First-principles data

* PbCa2Sb2 (Immm, #71): PBEsol softest optical mode frequency at q = 0 (negative if unstable) 53.13 cm⁻¹
* SnBe2SiAs4 (I-4, #82), +1.6% biaxial strain in the (110) plane: PBEsol softest optical mode frequency at q = 0 (negative if unstable) 92.21 cm⁻¹
* BaSiO3 (barium metasilicate) (R-3m, #166), -4.5% uniaxial strain along [1-100], other dimensions held: PBEsol softest optical mode frequency at q = 0 (negative if unstable) 112.9 cm⁻¹, mean high-frequency relative permittivity 4.008, directionally averaged long-wavelength refractive index 2.002 [lab value: unstrained BaSiO3 (amorphous): refractive index = 1.646 (at 589 nm)]
* ZnPd3 (Pm-3m, #221): PET-OMAD-S (machine-learned potential) softest optical mode frequency at q = 0 (negative if unstable) 137.8 cm⁻¹